First-principles data

## HfNBr in Pmmn, at 8 GPa
PBE+D3(BJ) results
min. optical phonon freq. at Γ (imag. as negative): 49.24 cm-1
relative permittivity εr (electronic contribution, averaged over directions): 6.234

## Cs2CuBiCl6 in P4/mmm, no. 123
PET-MAD-S 1.6 (machine-learned potential) results
remark: without LO-TO splitting
highest-frequency Γ mode without LO–TO splitting: 232 cm-1

## ordered MgSn0.5Ge0.5O2 in Cm, no. 8, -3% uniaxial deformation along [100], cell otherwise fixed
rev-vdW-DF2 results
harmonic average of the effective mass of holes over crystal directions: 0.633 m_0
strain energy: 6.768 meV atom⁻¹
stress along the uniaxial loading direction (positive for tension): -5.494 GPa

## In2AlN3 in P6_3mc, no. 186
GGA-PBE results
unit cell dimension a: 3.419 Å
unit-cell parameter c: 16.82 Å
ρ: 5.823 g/cm3
average nearest-neighbor distance ⟨dNN⟩: 2.035 Å

## ordered Mg0.25Zn0.75S in Pmm2, no. 25
GGA-PBE results
static dielectric constant κ: 8.7

## Janus SnSSe
PBE+D3(BJ) results
mean atomic volume: 24.0 Å³ per atom

## NaCaLaCl6 in P312, no. 149
AM05 results
mean atomic volume: 28.2 Å³ per atom

## Ge3C in Pmn2_1, no. 31
r2SCAN+rVV10 results
remark: doubtful: it includes the strain energy of another functional's geometry
formation enthalpy: 0.41 eV per atom